Calculated properties

ordered AlP<sub>0.5</sub>As<sub>0.5</sub> (space group P-4m2), +2% biaxial strain parallel to (001) | DFT-PBEsol | second-order elastic constant C<sub>13</sub> 55.91 GPa | second-order elastic constant C<sub>33</sub> 101.7 GPa | second-order elastic constant C<sub>44</sub> 55.53 GPa | strain-induced change in total energy 6.030 meV per atom | half-trace of the in-plane stress tensor (compression negative) 2.200 GPa | Poisson's ratio (Voigt–Reuss–Hill average) 0.258